[r²SCAN] SnNiCa in No. 129, uniaxially strained by +2% along [001], zero transverse strain: avg. NN distance r_NN = 2.753 Å, shortest Ca–X distance (X in the first shell) = 3.091 Å, distance from Ca to its farthest first-shell neighbor = 3.479 Å
[HSE06+D3] alpha-CO, uniaxially strained by -3.6% along [001], zero transverse strain: avg. NN distance r_NN = 1.131 Å, shortest O–X distance (X in the first shell) = 1.131 Å, distance from O to its farthest first-shell neighbor = 1.131 Å
[GGA-PBEsol] Mn3Cu in Pmmn, on the lattice of Ni3Cu (remark: doubtful): avg. NN distance r_NN = 2.439 Å, ⟨d⟩ from the Mn site to its 12 NNs = 2.466 Å
[HSE] HfCdCu2Se4 in No. 121, uniaxially strained by +1% along [001], zero transverse strain: avg. NN distance r_NN = 2.505 Å, shortest Se–X distance (X in the first shell) = 2.475 Å, distance from Se to its farthest first-shell neighbor = 2.666 Å
[r²SCAN] NiZr3O in No. 63, under biaxial strain of +2.25% in the (010) plane, other dimensions fixed: avg. NN distance r_NN = 2.399 Å, shortest Ni–X distance (X in the first shell) = 2.688 Å, distance from Ni to its farthest first-shell neighbor = 2.690 Å
[r²SCAN] LaFeC2 in Cc, on the lattice of CeFeC2: avg. NN distance r_NN = 1.834 Å, ⟨d⟩ from the La site to its 14 NNs = 2.824 Å
[GGA-PBEsol] Al2HfVN4 in R3m, on the lattice of Cr2HfVN4: avg. NN distance r_NN = 2.051 Å, ⟨d⟩ from the Al site to its 6 NNs = 2.064 Å
[HSE] GeBiSbSe4, two-dimensional (2D) nanosheet: avg. NN distance r_NN = 2.718 Å, vertical distance between the top and bottom atoms = 10.75 Å, lattice constant a = 4.006 Å, lattice constant b = 6.965 Å, mean radius of the first coordination shell around the selenium site = 2.940 Å
[r²SCAN] GaAl3Au2V2 in No. 69, cell parameters taken from Ti2Au2Al3Ga: avg. NN distance r_NN = 2.775 Å, ⟨d⟩ from the V site to its 12 NNs = 2.814 Å
[rev-vdW-DF2] GeBi2Sb2Te7 in P-3m1, -2.25% uniaxial strain along [11-20], other dimensions held: avg. NN distance r_NN = 3.036 Å, shortest Bi–X distance (X in the first shell) = 3.057 Å, distance from Bi to its farthest first-shell neighbor = 3.249 Å
[r²SCAN] Ru7Si2O12 in No. 15, cell parameters taken from Fe7Si2O12: avg. NN distance r_NN = 1.807 Å, mean radius of the first coordination shell around the ruthenium site = 2.093 Å
[GGA-PBEsol] MnCo in No. 156, under biaxial strain of +2.4% in the (10-10) plane, other dimensions fixed: avg. NN distance r_NN = 2.434 Å, shortest Mn–X distance (X in the first shell) = 2.409 Å, distance from Mn to its farthest first-shell neighbor = 2.517 Å
[r²SCAN] Sn4AlCu3Ca2 in No. 115, cell parameters taken from Ca2Cu3AlGe4: avg. NN distance r_NN = 2.570 Å, mean radius of the first coordination shell around the tin site = 2.511 Å
[r2SCAN+D3(BJ)] C12H12Br2Cl2AuN2 in No. 2, uniaxially strained by +2.4% along [100], zero transverse strain: avg. NN distance r_NN = 1.312 Å, shortest Cl–X distance (X in the first shell) = 1.721 Å, distance from Cl to its farthest first-shell neighbor = 1.721 Å
[r²SCAN] Al2GaSc3N6 in No. 8, uniaxially strained by +1.6% along [001], zero transverse strain: avg. NN distance r_NN = 1.973 Å, shortest Sc–X distance (X in the first shell) = 2.042 Å, distance from Sc to its farthest first-shell neighbor = 2.474 Å
[r²SCAN] Y4SbTe3S in Cm, on the lattice of Sc4SbTe3S: avg. NN distance r_NN = 2.833 Å, ⟨d⟩ from the Y site to its 6 NNs = 2.904 Å